freestanding (110)-oriented monoclinic ZrO2 (P21/c) thin film with a thickness of 8 cation layers, with 1 × (O replaced by 2 F) on each face per 39 Å² cell
functional: r2SCAN+rVV10
remark: the same calculation in HSE06 missed its lab check; the k-mesh can miss a band edge
ionization energy from the bulk VBM averaged over both surfaces: 8.32 eV

a free-standing (100) film of 6 cation layers cut from non-polar orthorhombic (Pbcn) Hf0.5Zr0.5O2, indexed on a 4.9 × 5.7 × 5.2 Å cell, Hf and Zr in alternate planes, bare
functional: one-shot HSE06 on r2SCAN+rVV10 orbitals and geometries
remark: not checked against measurements; the k-mesh can miss a band edge
ionisation energy I (mean of top and bottom faces): 8.35 eV
depth of the conduction band minimum below the vacuum level, averaged over both faces: 2.69 eV
calculated E_gap (counting any surface states): 5.66 eV

a free-standing (110) film of 8 cation layers cut from monoclinic (P21/c) HfO2, with 3 NH3 taken up on each face per 38 Å² cell
functional: r2SCAN+rVV10
remark: the same calculation in HSE06 missed its lab check; some molecules are loosely bound and turn easily; sensitive to the arrangement of H; the k-mesh can miss a band edge
ionization energy from the bulk VBM averaged over both surfaces: 5.49 eV